First-principles data

When BaMnAlIn2 (P4/mmm) is calculated with PBEsol (remark: doubtful: the cell and its end members may not have kept one structure), the E_mix (ref. BaMnAl3 and BaMnIn3, both Pm-3m) is 24.46 meV atom⁻¹.